Calculated properties

Q: What does LAK on r2SCAN geometries give for a Ga atom (bonded to 4 O at 1.79 to 1.90 Å) (the lower in coupling of 2 such) in amorphous In-Ga-Zn oxide (In:Ga:Zn = 3:2:1) (defect-free, quenched sample 1) (remark: such values missed their lab check; a learned potential made the glass)?
A: The gallium-71 quadrupolar coupling C_Q is -19.2 MHz.

Q: What does HSE06 on r2SCAN geometries give for a Ga atom (with a share of the trapped electrons; neighbours O at 1.87, 1.87 and 1.97 Å; nearest metal Ga at 2.45 Å; 1.27 Å from the defect) at an O vacancy (charge 0; the missing O was bonded to 3 Ga; nearest metals Ga at 1.3 Å, Ga at 1.7 Å, Ga at 3.0 Å, Ga at 3.2 Å and Ga at 3.3 Å) in amorphous Ga2O3 (remark: such values missed their lab check; a learned potential made the glass; includes a lasting rearrangement of the glass)?
A: The gallium-71 quadrupolar coupling C_Q is 21.8 MHz and the asymmetry η_Q of the quadrupole coupling tensor is 0.60.

Q: What does HSE06 on r2SCAN geometries give for a Ga atom (bonded to 5 O at 1.84 to 2.18 Å) in amorphous indium gallium oxide with an atomic In:Ga ratio of 1:1 (sample 1, generated by quenching, no defect introduced) (remark: such values missed their lab check; a learned potential made the glass)?
A: The gallium-71 quadrupolar coupling C_Q is -15.9 MHz.

Task: estimate the LAK on r2SCAN geometries result for a Ga atom (bonded to 6 O; to 5 O without the defect; 2.66 Å from the defect) at interstitial H (charge -1; as a hydroxyl; nearest metals Ga at 2.2 Å, Ga at 2.5 Å, Ga at 2.7 Å, Zn at 2.8 Å and In at 3.0 Å) in amorphous InGaZnO4 (remark: such values missed their lab check; a learned potential made the glass; metals trap two of the electrons, and in HSE06 such forms are almost never as stable as charge +1; includes a lasting rearrangement of the glass).
Answer: gallium-71 quadrupolar coupling C_Q -19.8 MHz

Task: estimate the r2SCAN meta-GGA result for a Ga atom (bonded to 5 O; to 4 O without the defect; 3.94 Å from the defect) at an O vacancy (charge +2; the missing O was bonded to 1 In and 2 Ga; nearest metals In at 1.8 Å, Ga at 2.1 Å, Ga at 2.9 Å, Zn at 3.2 Å and Ga at 3.3 Å) in amorphous InGaZnO_x (In/Ga/Zn molar ratio 1/2/1) (remark: such values missed their lab check; a learned potential made the glass).
Answer: gallium-71 quadrupolar coupling C_Q -35.1 MHz and asymmetry η_Q of the quadrupole coupling tensor 0.39

Task: estimate the r2SCAN meta-GGA result for a Ga atom (bonded to 5 O at 1.85 to 2.19 Å) in amorphous indium gallium oxide with an atomic In:Ga ratio of 1:5 (sample 1, generated by quenching, no defect introduced) (remark: such values missed their lab check; a learned potential made the glass).
Answer: gallium-71 quadrupolar coupling C_Q 12.4 MHz and asymmetry η_Q of the quadrupole coupling tensor 0.85

Q: What does r2SCAN meta-GGA give for a Ga atom (bonded to 4 O and 1 H; to 4 O without the defect; 2.03 Å from the defect) at an O vacancy holding one H (charge +1; as H on metal; the missing O was bonded to 2 Ga and 1 Zn; nearest metals Zn at 1.9 Å, Ga at 2.1 Å, Ga at 2.2 Å, Ga at 3.2 Å and Zn at 3.2 Å) in amorphous gallium zinc oxide with an atomic Ga:Zn ratio of 1:1 (remark: such values missed their lab check; a learned potential made the glass)?
A: The gallium-71 quadrupolar coupling C_Q is 21.4 MHz and the asymmetry η_Q of the quadrupole coupling tensor is 0.73.

Q: What does r2SCAN meta-GGA give for a Ga atom (bonded to 4 O; 3.84 Å from the defect) at interstitial H (charge -1; as a hydroxyl; nearest metals Ga at 2.3 Å, Zn at 2.6 Å, Ga at 2.7 Å, Zn at 2.9 Å and Zn at 3.3 Å) in amorphous In-Ga-Zn oxide (In:Ga:Zn = 1:3:2) (remark: such values missed their lab check; a learned potential made the glass; metals trap two of the electrons, and in HSE06 such forms are almost never as stable as charge +1)?
A: The gallium-71 quadrupolar coupling C_Q is 9.8 MHz and the asymmetry η_Q of the quadrupole coupling tensor is 0.62.

Q: What does r2SCAN meta-GGA give for a Ga atom (bonded to 4 O; 3.80 Å from the defect) at an O vacancy holding one H (charge -1; as H on metal; the missing O was bonded to 2 Ga and 1 Zn; nearest metals Ga at 1.4 Å, Zn at 1.5 Å, Ga at 2.1 Å, Zn at 3.1 Å and Ga at 3.3 Å) in amorphous Ga-Zn oxide (Ga:Zn = 2:1) (remark: such values missed their lab check; a learned potential made the glass; metals trap two of the electrons, and in HSE06 such forms are almost never as stable as charge +1)?
A: The gallium-71 quadrupolar coupling C_Q is -8.5 MHz and the asymmetry η_Q of the quadrupole coupling tensor is 0.15.

Task: estimate the r2SCAN meta-GGA result for a Ga atom (bonded to 4 O; 3.44 Å from the defect) at an O vacancy (charge +2; the missing O was bonded to 1 In, 1 Ga and 2 Zn; nearest metals Zn at 2.1 Å, Zn at 2.2 Å, In at 2.4 Å, Ga at 2.5 Å and In at 3.0 Å) in amorphous In-Ga-Zn oxide (In:Ga:Zn = 2:1:3) (remark: such values missed their lab check; a learned potential made the glass).
Answer: gallium-71 quadrupolar coupling C_Q 24.1 MHz and asymmetry η_Q of the quadrupole coupling tensor 0.54

Q: What does HSE06 on r2SCAN geometries give for a Ga atom (bonded to 4 O; 3.76 Å from the defect) at an O vacancy holding one H (charge +1; as H on metal; the missing O was bonded to 2 In and 2 Zn; nearest metals In at 2.0 Å, Zn at 2.2 Å, In at 2.3 Å, Zn at 2.6 Å and In at 3.4 Å) in amorphous InGaZnO_x (In/Ga/Zn molar ratio 4/2/3) (remark: such values missed their lab check; a learned potential made the glass)?
A: The gallium-71 quadrupolar coupling C_Q is 17.8 MHz.

Task: estimate the r2SCAN meta-GGA result for a Ga atom (bonded to 5 O; 2.43 Å from the defect) at an O vacancy holding one H (charge +1; as H on metal; the missing O was bonded to 2 In and 1 Ga; nearest metals In at 2.0 Å, In at 2.4 Å, Ga at 2.4 Å, Ga at 3.2 Å and Zn at 3.5 Å) in amorphous In-Ga-Zn oxide (In:Ga:Zn = 3:1:2) (remark: such values missed their lab check; a learned potential made the glass).
Answer: gallium-71 quadrupolar coupling C_Q 19.6 MHz and asymmetry η_Q of the quadrupole coupling tensor 0.77

Task: estimate the LAK on r2SCAN geometries result for a Ga atom (bonded to 4 O; 3.15 Å from the defect) at interstitial H (charge +1; as a hydroxyl; nearest metals Ga at 2.4 Å, Ga at 2.5 Å, In at 2.6 Å, In at 2.9 Å and In at 3.1 Å) in amorphous indium gallium oxide with an atomic In:Ga ratio of 1:2 (remark: such values missed their lab check; a learned potential made the glass).
Answer: gallium-71 quadrupolar coupling C_Q 20.9 MHz

Task: estimate the LAK on r2SCAN geometries result for a Ga atom (bonded to 4 O; 2.38 Å from the defect) at interstitial H (charge -1; as a hydroxyl; nearest metals Ga at 2.4 Å, In at 2.6 Å, Ga at 2.6 Å, In at 3.0 Å and Zn at 3.1 Å) in amorphous InGaZnO_x (In/Ga/Zn molar ratio 2/3/1) (remark: such values missed their lab check; a learned potential made the glass; metals trap two of the electrons, and in HSE06 such forms are almost never as stable as charge +1).
Answer: gallium-71 quadrupolar coupling C_Q 20.3 MHz

Task: estimate the LAK on r2SCAN geometries result for a Ga atom (bonded to 4 O; 3.97 Å from the defect) at an O vacancy (charge +2; the missing O was bonded to 1 In, 1 Ga and 1 Zn; nearest metals Ga at 1.9 Å, In at 2.1 Å, Zn at 2.3 Å, Zn at 3.2 Å and Zn at 3.3 Å) in amorphous InGaZnO_x (In/Ga/Zn molar ratio 1/1/4) (remark: such values missed their lab check; a learned potential made the glass; includes a lasting rearrangement of the glass).
Answer: gallium-71 quadrupolar coupling C_Q -14.4 MHz

Q: What does HSE06 on r2SCAN geometries give for a Ga atom (bonded to 4 O; 3.51 Å from the defect) at an O vacancy (charge 0; the missing O was bonded to 3 In and 1 Ga; nearest metals Ga at 1.6 Å, In at 1.9 Å, In at 2.4 Å, In at 2.4 Å and Ga at 3.5 Å) in amorphous InGaZnO_x (In/Ga/Zn molar ratio 2/1/2) (remark: such values missed their lab check; a learned potential made the glass; the sign means little, as η is near 1)?
A: The gallium-71 quadrupolar coupling C_Q is 23.7 MHz.

Q: What does r2SCAN meta-GGA give for a Ga atom (bonded to 6 O; to 5 O without the defect; 3.99 Å from the defect) at interstitial H (charge -1; as H on metal; nearest metals In at 1.8 Å, Ga at 1.9 Å, Zn at 3.3 Å, In at 3.4 Å and In at 3.4 Å) in amorphous In-Ga-Zn oxide (In:Ga:Zn = 2:2:1) (remark: such values missed their lab check; a learned potential made the glass; usually not the lowest form at this charge; includes a lasting rearrangement of the glass)?
A: The gallium-71 quadrupolar coupling C_Q is 9.9 MHz and the asymmetry η_Q of the quadrupole coupling tensor is 0.71.

Q: What does LAK on r2SCAN geometries give for a Ga atom (bonded to 6 O; 2.64 Å from the defect) at interstitial H (charge -1; as a hydroxyl; nearest metals Ga at 2.4 Å, In at 2.5 Å, Ga at 2.6 Å, In at 2.6 Å and In at 2.7 Å) in amorphous indium gallium oxide with an atomic In:Ga ratio of 2:1 (remark: such values missed their lab check; a learned potential made the glass; metals trap two of the electrons, and in HSE06 such forms are almost never as stable as charge +1)?
A: The gallium-71 quadrupolar coupling C_Q is 11.8 MHz.

Task: estimate the HSE06 on r2SCAN geometries result for a Ga atom (bonded to 4 O; 3.91 Å from the defect) at an O vacancy holding two H (charge 0; as two H on metals; the missing O was bonded to 1 In and 3 Zn; nearest metals Zn at 1.9 Å, Zn at 1.9 Å, In at 2.1 Å, Zn at 2.2 Å and In at 3.6 Å) in amorphous In-Ga-Zn oxide (In:Ga:Zn = 5:1:6) (remark: such values missed their lab check; a learned potential made the glass).
Answer: gallium-71 quadrupolar coupling C_Q -21.3 MHz

Task: estimate the LAK on r2SCAN geometries result for a Ga atom (neighbours O at 1.83, 1.84 and 1.90 Å; H at 1.64 Å; nearest metal Zn at 2.84 Å; 1.64 Å from the defect) at an O vacancy holding two H (charge +2; as one H on metal and a hydroxyl; the missing O was bonded to 2 Ga and 1 Zn; nearest metals Ga at 1.8 Å, Ga at 1.9 Å, Zn at 2.1 Å, Ga at 2.5 Å and Ga at 3.7 Å) in amorphous InGaZnO_x (In/Ga/Zn molar ratio 2/1/1) (remark: such values missed their lab check; a learned potential made the glass).
Answer: gallium-71 quadrupolar coupling C_Q 19.1 MHz and asymmetry η_Q of the quadrupole coupling tensor 0.61

Task: estimate the LAK on r2SCAN geometries result for a Ga atom (bonded to 4 O; to 5 O without the defect; 3.09 Å from the defect) at interstitial H (charge -1; as a hydroxyl; nearest metals Ga at 2.6 Å, Zn at 2.7 Å, Ga at 3.1 Å, Ga at 3.2 Å and Ga at 3.3 Å) in amorphous gallium zinc oxide with an atomic Ga:Zn ratio of 5:1 (remark: such values missed their lab check; a learned potential made the glass; metals trap two of the electrons, and in HSE06 such forms are almost never as stable as charge +1; includes a lasting rearrangement of the glass).
Answer: gallium-71 quadrupolar coupling C_Q 18.5 MHz

Q: What does LAK on r2SCAN geometries give for a Ga atom (bonded to 4 O; 3.41 Å from the defect) at an O vacancy (charge 0; the missing O was bonded to 1 In and 2 Ga; nearest metals Ga at 1.3 Å, Ga at 1.7 Å, In at 2.5 Å, Ga at 3.1 Å and Ga at 3.4 Å) in amorphous In-Ga-Zn oxide (In:Ga:Zn = 1:4:1) (remark: such values missed their lab check; a learned potential made the glass)?
A: The gallium-71 quadrupolar coupling C_Q is 15.2 MHz.

Task: estimate the r2SCAN meta-GGA result for a Ga atom (bonded to 5 O at 1.86 to 2.20 Å) in amorphous InGaZnO_x (In/Ga/Zn molar ratio 4/1/1) (sample 1, generated by quenching, no defect introduced) (remark: such values missed their lab check; a learned potential made the glass).
Answer: gallium-71 quadrupolar coupling C_Q 23.0 MHz and asymmetry η_Q of the quadrupole coupling tensor 0.56

Q: What does LAK on r2SCAN geometries give for a Ga atom (bonded to 4 O at 1.79 to 1.89 Å) in amorphous InGaZnO_x (In/Ga/Zn molar ratio 1/3/6) (sample 3, generated by quenching, no defect introduced) (remark: such values missed their lab check; a learned potential made the glass)?
A: The gallium-71 quadrupolar coupling C_Q is -15.7 MHz.